DFT results

We ran optPBE-vdW on ilmenite-type MnO3Zn and found that its maximum local spin moment is 2.753 μ_B.

We ran mBJ on tetragonal AgInMn2Te4 (space group No. 121) and found that its maximum local spin moment is 4.170 μ_B.

When monoclinic F5SrTi (space group No. 15) is calculated with PBEsol+SOC, the maximum local spin moment is 0.892 μ_B and the maximum absolute site-resolved orbital moment m_orb is 0.035 μ_B.

We ran PBEsol on cubic BaCrO6SrTa (space group No. 216) (at 2 GPa) (remark: not the ground state) and found that its maximum local spin moment is 2.380 μ_B.